Simulation summary

* a-SiO2 (4.1 OH/nm²), full inhibitor layer of CF3C2H4SH (bound by CF3C2H4SH + OH* → C3H4SF3* + H2O), 1.45 nm² periodic slab, molecular surface concentration 3.4 nm⁻²: r²SCAN+rVV10 (remark: one patch of a glass that a learned potential made; the full layer is unfavourable at 200 °C and 100 Pa; the slab has a lower form; this layer may not form) largest pinhole diameter after desorption of the least strongly bound molecule 3.1 angstrom, fractional surface coverage by the molecules' van der Waals spheres 0.90, maximum opening diameter 1.9 angstrom, average adsorbate height above the surface (to the top atom of each molecule) 3.6 angstrom
* Hf0.5Zr0.5O2:Y,Gd (P21/c monoclinic), Y on 6.25% and Gd on 6.25% of cation sites, compensating vacancies on 3.12% of O sites, σ = 0, single SQS configuration, Hf14Zr14Y2Gd2O62: r²SCAN+rVV10 Gd effective coordination number 6.6, average bond distance of Gd to its bonded neighbors 2.310 angstrom, O effective coordination number 3.4, average bond distance of O to its bonded neighbors 2.141 angstrom
* wurtzite Ga0.75Sc0.25N with Gd on 12.5% of the cation sites, stress-free, one quasi-random Ga30Sc12Gd6N48 cell: r²SCAN+rVV10 mean Bader charge on Ga atoms 1.62 e, mean Bader charge on Gd atoms 1.89 e, mean Bader charge on Sc atoms 1.89 e, mean Bader charge on N atoms -1.73 e
* SiMe4 adsorbed on Ru(0001), with a quarter layer of O in hcp hollows (2×2), non-dissociative adsorption, θ = 0.99 nm⁻²: rev-vdW-DF2 shortest H-Ru bond length between adsorbate and surface 2.02 angstrom
* Re(0001) with 3.8 F per nm² on its terrace, etch step *ReF5 + *F → ReF6(g) (the Re is an adatom, and takes F from the terrace), 1.05 nm² cell: r²SCAN+rVV10 (remark: not checked against measurements; the product is barely a minimum) reaction energy with the products still adsorbed 1.37 eV
* gas-phase reaction Si(OMe)3(OiPr) → SiH(OMe)3 + Me2CO: PBE0-D3(BJ) magnitude of the imaginary frequency at the transition state 497 cm-1, C···H separation in the TS structure for the bond undergoing scission 1.633 angstrom, Si···O separation in the TS structure for the bond undergoing scission 2.024 angstrom, Si···H separation in the TS structure for the nascent bond 1.579 angstrom
* short-circuited Ru(0001)/Pca2_1-Hf0.5Zr0.5O2(111)/Ru(0001) heterostructure, 6 cation planes thick, ordered alloy, hcp Ru strained to fit the film, abrupt single-domain model, polarization counted from cubic fluorite, with 1/2 O removed for each outermost cation at its top interface: r²SCAN+rVV10 (remark: not checked against measurements; such voltages were far off in lab checks, mostly with the wrong sign) built-in potential at zero displacement field (top minus bottom electron barrier) -0.27 V
* initially bare amorphous Al2O3, after adsorbing 0.9 HF per nm², 1.11 nm² cell: r²SCAN+rVV10 (remark: a rebuilt layer, which a real surface needn't reach; from a provisional projection; one patch of a glass that a learned potential made) mean H-O ICOHP for added H bonded to 1 O -9.24 eV, ICOBI bond index of the H–O bonds, averaged over added H with O coordination number 1 0.80
* L12 Al3Sc(111) / 4 atomic planes of hcp Ti(0001) / L12 Al3Sc(111) junction, stack order bottom-up, domain matching of 1:4:1 surface cells, strains within 1%, close-packed directions coincident, electrodes aligned: GGA-PBEsol (remark: the same calculation in r2SCAN missed its lab check; an idealized interface) work of adhesion W_ad between the Ti layer and the top Al3Sc layer 3.56 J/m²
* amorphous Ga-Zn-O with Ga:Zn = 2:1, O atom (bonded to 4 Ga; to 3 Ga without the defect; 2.56 Å from the defect) at interstitial H (charge -1; as a hydroxyl; nearest metals Ga at 2.5 Å, Ga at 2.5 Å, Zn at 2.9 Å, Ga at 3.0 Å and Ga at 3.2 Å): LAK on r²SCAN geometries (remark: such values missed their lab check; a learned potential made the glass; metals trap two of the electrons, and in HSE06 such forms are almost never as stable as charge +1; includes a lasting rearrangement of the glass) ¹⁷O C_Q -2.34 MHz
* InGaZnO4 [#10], Zn-site vacancy complexed with a Zn-site vacancy (V(Zn)–V(Zn)), Ga and Zn ordered in rows, charge -1, spin 1/2, about C1 symmetry, nucleus: In with 5 O at 2.09 to 2.18 Å, 3.23 Å from the atom with the most spin: HSE indium-115 quadrupole coupling constant eQV_zz/h 273 MHz, η 0.57, local spin population from Voronoi analysis 0.002 electrons
* amorphous Si3N4 with 4.3 NH2 and 4.3 NH per nm², tetraisopropoxohafnium adsorbed, 2.33 nm² cell: optB88-vdW//r²SCAN+rVV10 (remark: not checked against measurements; one patch of a glass that a learned potential made; the slab has a lower form) adsorption energy of the intact molecule, negative when bound -2.18 eV
* gas-phase reaction AlMe2Ph → AlMe2 + Ph: a collision-limit estimate on ωB97M(2)//PBE0-D3(BJ) (remark: not checked against measurements) log10 of an upper bound on the high-pressure rate constant in s⁻¹ at 200 °C -25.3, log10 of an upper bound on the high-pressure rate constant in s⁻¹ at 300 °C -17.6, log10 of an upper bound on the high-pressure rate constant in s⁻¹ at 400 °C -12.1
* Lu-doped wurtzite AlN with Lu on 33.3% of cation sites, (0001) film, ε_xx = ε_yy = 0%, single SQS cell (Al32Lu16N48): GGA-PBEsol (remark: not checked against measurements) static dielectric constant perpendicular to c at fixed strain 9.82, static relative permittivity ε_r along c at constant strain 12.89
* [Pb(NH2OH)(H2O)5]²⁺ complex in water, distorted pentagonal pyramidal, singlet, ligand bound by 1 O on N, protonated at amine N; ligand, in any protonation state: hydroxylamine: ωB97M-V/SMD//B3LYP-D4 with no outer waters Wiberg bond order from Pb to the ligand's O on N 0.42, lowest Pb–OH2 Wiberg bond index 0.13, largest Wiberg index between lead and any aqua ligand 0.20
* clean Ge(001)-(2×1) under −3.0% biaxial strain, reaction SiH4(g) → SiH3* + H* (dissociative adsorption) at the two atoms of one dimer (bare Ge and bare Ge), slab model with a 2.41 nm² lateral cell: r²SCAN+rVV10 (remark: this method missed its lab check on barriers) forward reaction barrier from the adsorbed state 0.60 eV, E_TS relative to separated reactants 0.27 eV, reverse reaction barrier 1.79 eV, overall energy barrier (largest rise from any state to a later one) 0.60 eV
* α-B: r²SCAN+rVV10 ΔV/V relative to rev-vdW-DF2, relaxed cells -0.2 %
* HfO2/SiO2 on Si(001), O atom (bonded to 2 Si at 1.64 to 1.68 Å and 1 Hf at 2.54 Å; 0.9 Å into the amorphous SiO2 from the SiO2/HfO2 interface nearest the channel's lower face) in a stack: PBEsol ΔSCF on HSE06 geometries (remark: atoms' shifts narrowly missed their lab check; one small model of the interface) O 1s core-level shift (CLS) from the average BE inside the amorphous SiO2 covering the channel's upper face 0.66 eV, O 1s ΔBE (initial-state part, ref. mean BE inside a-SiO2 on the top side of the channel) 0.91 eV, screening contribution to the O 1s binding-energy shift, referenced to the average inside the amorphous SiO2 on top of the channel -0.25 eV
* intermediate in the aqueous cleavage of the In-O bond of In(OH)2(H2O)-OGa(OH)2(H2O) (a cluster model of an oxide of In, Ga, Zn or Sn, such as IGZO or ITO) by F⁻, 3 further explicit waters, etchant at 1 mol/L, a path on which the metal first binds the new group; at this point: with the bond whole and a new group other than water on the metal: ωB97M-V/SMD//B3LYP-D4 Wiberg bond order (WBO) of the indium–oxygen bond to the leaving group 0.29, intrinsic atomic orbital (IAO) charge on the In center 1.57 e, IAO-derived partial atomic charge on the O being displaced -0.86 e, Wiberg bond index (WBI) for the new In-F bond 0.42
* MgO [Fm-3m], Ti on Mg's site, charge +2, no free-carrier scattering, 1e20 defects/cm³: PBEsol (partly with r²SCAN force constants) + T-matrix and Boltzmann transport (remark: the same calculation in r2SCAN missed its lab check on dopants that give free carriers; the defect's scattering is probably a little low) lattice thermal conductivity reduction at 300 K 20 %, 1/κ_defective − 1/κ_pristine at 300 K 4.6 m K/kW
* the gas-phase dissociation BMeBr → BBr + CH3: B2GP-PLYP-D3(BJ)//ωB97X-D3(BJ) (remark: not checked against measurements) D_0 2.91 eV
* TaI2_ads → TaI_ads + I_ads on aluminum-terminated Al3Ta(110): harmonic transition-state theory on RPBE//rev-vdW-DF2 200 °C forward rate constant, log10(k/s⁻¹) 5.7, 300 °C forward rate constant, log10(k/s⁻¹) 6.8, 400 °C forward rate constant, log10(k/s⁻¹) 7.6, log10 k_b (s⁻¹ per site, unit coverages) at 300 °C 10.5
* monoclinic (P21/c) HfO2 with Sc on 6.25% of the cation sites and compensating vacancies on 1.56% of the O sites, stress-free, one quasi-random Hf30Sc2O63 cell: HSE06 on r²SCAN+rVV10 geometries (remark: not checked against measurements) theoretical VBM–CBM gap (counting any defect levels) 5.21 eV
* the Al-terminated θ-CuAl2(110) / CsCl-type IrAl(110) junction, listed from the bottom up, matched at 5:8 surface cells, strained by up to 0.1%, each crystal's close-packed rows turned from the last one's by 22°: r²SCAN (remark: this method missed its lab check; an idealized interface; a lower structure may exist) adhesion energy of IrAl on CuAl2 2.68 J/m²